DFT results

1. Mg₂Ag₄SiGeTe₈ in C2: PBEsol average distance d_avg from Ge to the 4 nearest atoms 2.614 angstrom, average distance d_avg from Si to the 4 nearest atoms 2.542 angstrom
2. ScInGe₂O₇ in C2: PBE average distance d_avg from Ge to the 4 nearest atoms 1.773 angstrom
3. Li₂SiGeTa₂O₁₀ in C2: PBEsol average distance d_avg from Ge to the 4 nearest atoms 1.750 angstrom, average distance d_avg from Si to the 4 nearest atoms 1.641 angstrom
4. SnGeSi₄O₁₂ in C2: PBE average distance d_avg from Ge to the 4 nearest atoms 1.774 angstrom, average distance d_avg from Sn to the 4 nearest atoms 1.941 angstrom